{"formula": "La6Ag5In", "sg": "Cmmm", "xc": "r²SCAN", "La–Ag nearest-neighbor distance [angstrom]": 3.25, "La–In nearest-neighbor distance [angstrom]": 3.37}
{"formula": "C15H11NOS2", "sg": "P-1", "xc": "r2SCAN+rVV10", "formation enthalpy [eV/atom]": -0.04}
{"formula": "BaMnSiSe4", "sg": "P21/m", "xc": "r2SCAN+rVV10", "Si–Se nearest-neighbor distance [angstrom]": 2.24, "Mn–Se nearest-neighbor distance [angstrom]": 2.52, "Ba–Se nearest-neighbor distance [angstrom]": 3.30}
{"formula": "LBGO stillwellite", "sg": "P31", "xc": "r2SCAN shifted to the HSE06 gap", "photon energy at which the direct absorption coefficient reaches 1 μm⁻¹ [eV]": 6.57, "theoretical onset energy in excess of the band gap Eg [eV]": 0.48, "photon energy at which the direct absorption coefficient reaches 10 μm⁻¹ [eV]": 7.09, "direct-transition absorption coefficient α(589 nm) [per μm]": 0.00, "maximum theoretical PV efficiency for a 0.5-micrometer-thick absorber (direct absorption only) [%]": 0.0}
{"formula": "ZrCuAuIn", "sg": "F-43m", "xc": "r²SCAN", "absorptive part of the interband relative permittivity at 3 eV": 16, "absorptive part of the interband relative permittivity at 5 eV": 12}
{"formula": "Ba3Cu2Ga3", "sg": "C2/m", "xc": "r²SCAN", "absorptive part of the interband relative permittivity at 0.5 eV": 61, "absorptive part of the interband relative permittivity at 0.75 eV": 41, "absorptive part of the interband relative permittivity at 1 eV": 27, "absorptive part of the interband relative permittivity at 1.25 eV": 23, "absorptive part of the interband relative permittivity at 1.5 eV": 18, "absorptive part of the interband relative permittivity at 2 eV": 14}
{"formula": "Ra2GdTaO6", "sg": "Fm-3m", "xc": "r²SCAN", "local magnetic moment on Gd [Bohr magnetons]": 6.85}
{"formula": "C10H8Br2HgN2S2", "sg": "C2/c", "xc": "r2SCAN+rVV10 shifted to the HSE06 gap", "static refractive index n(0)": 1.88, "electronic part of the relative permittivity (εel)": 3.54, "refractive index at 589 nm": 1.94, "birefringence in the long-wavelength limit": 0.215, "refractive-index anisotropy at 589 nm": 0.235, "Abbe coefficient": 20}
{"formula": "WPd7", "sg": "I4/mmm", "xc": "r²SCAN", "theoretical Eg [eV]": 0.00}
{"formula": "Ca2Zn2Sn", "sg": "Immm", "xc": "r²SCAN", "volume [Å³ per atom]": 24.0}
{"formula": "La8SiAs3Te4", "sg": "R-3m", "xc": "r2SCAN+rVV10", "DOS at EF with SOC [per eV per atom]": 0.42}
{"formula": "Ta5W2", "sg": "R-3m", "xc": "r²SCAN", "resistivity × MFP, worst axis [×10⁻¹⁶ Ω m²]": 8.73}
{"formula": "GeAsTe2", "sg": "Pmmm", "xc": "r2SCAN+rVV10", "shear modulus [GPa]": 26.4, "Young's modulus [GPa]": 69.3, "Poisson's coefficient ν": 0.31, "density [g/cm³]": 6.53, "bulk modulus [GPa]": 61.1, "Ranganathan–Ostoja-Starzewski anisotropy index": 3.7}
{"formula": "Zr3CoGa", "sg": "C2/m", "xc": "r²SCAN", "Bader volume averaged over Zr sites [Å3]": 17.8, "Bader volume averaged over Co sites [Å3]": 19.6, "Bader volume averaged over Ga sites [Å3]": 23.4}
{"formula": "In4Se3S", "sg": "Pmn21", "xc": "r2SCAN+rVV10", "electron effective mass me* along the a direction [m_e]": 0.33, "electron effective mass along the b axis [m_e]": 0.36, "me*[001] [m_e]": 1.1}
{"formula": "Ga2SeS", "sg": "P-3m1", "xc": "r2SCAN+rVV10", "electric field gradient (EFG) Vzz at selenium nuclei [×10²¹ V/m²]": -6.58, "ηQ(Se)": 0.00, "electric field gradient (EFG) Vzz at sulfur nuclei [×10²¹ V/m²]": -7.35, "ηQ(S)": 0.00, "absolute value of eQV_zz/h at the sulfur nucleus [MHz]": 12.3, "highest S NQR frequency [MHz]": 6.17}
{"formula": "Mg14ZrSn", "sg": "P-6m2", "xc": "r²SCAN", "⟨q_Bader⟩(Mg) [e]": 0.62, "⟨q_Bader⟩(Zr) [e]": -5.31, "⟨q_Bader⟩(Sn) [e]": -3.03}
{"formula": "AgFeBr4", "sg": "P-42c", "xc": "r2SCAN+U+rVV10", "maximum integrated spin magnetization within an atomic sphere [Bohr magnetons]": 3.88, "mean spin-splitting energy over the uppermost 1 eV of the occupied bands [eV]": 0.056, "mean spin splitting ⟨ΔEs⟩ of the empty bands (lowest 1 eV) [eV]": 0.017, "total energy of the lowest non-AM ordering minus that of the lowest AM ordering [meV per magnetic atom]": 0.4}
{"formula": "Zr3Fe2Co", "sg": "Cmmm", "xc": "r²SCAN", "Js [T]": 0.22, "Fermi-level spin polarization [%]": -3}
{"formula": "Al(OH)2At·2H2O", "sg": "C2/c", "xc": "r2SCAN+rVV10 shifted to the HSE06 gap", "photon energy at which the direct absorption coefficient reaches 1 μm⁻¹ [eV]": 4.64, "theoretical onset energy in excess of the band gap Eg [eV]": 0.07, "photon energy at which the direct absorption coefficient reaches 10 μm⁻¹ [eV]": 5.33, "direct-transition absorption coefficient α(589 nm) [per μm]": 0.00, "maximum theoretical PV efficiency for a 0.5-micrometer-thick absorber (direct absorption only) [%]": 0.0}
{"formula": "Li2PHSe4", "sg": "Pmn21", "xc": "r²SCAN", "volume [Å³ per atom]": 23.7}
{"formula": "V2RhC", "sg": "P63/mmc", "xc": "r²SCAN", "hyperbolic bandwidth [eV]": 0.00, "mean imaginary dielectric constant ε₂ due to interband transitions at wavelengths of 800 to 2500 nm": 58}
{"formula": "Ti2NiB2", "sg": "Cmmm", "xc": "r²SCAN", "number of electrons in occupied 3d states per Ti atom": 2.9, "EF-referenced center of mass of the occupied Ti 3d partial DOS [eV]": -2.33, "number of electrons in occupied 3d states per Ni atom": 8.7, "EF-referenced center of mass of the occupied Ni 3d partial DOS [eV]": -2.37, "number of electrons in occupied 2p states per B atom": 2.7, "EF-referenced center of mass of the occupied B 2p partial DOS [eV]": -4.04}
{"formula": "FrCuPaSe3", "sg": "Cmcm", "xc": "r2SCAN+rVV10", "me* (DOS) [m_e]": 11, "effective density of states in the conduction band at 300 K [cm⁻³]": 9.7e+20, "energy separation to the next conduction band of the same spin [eV]": 0.00, "valence band DOS mass [m_e]": 23, "Nv at 300 K [cm⁻³]": 2.7e+21, "ΔE to next VB (same spin) [eV]": 0.00}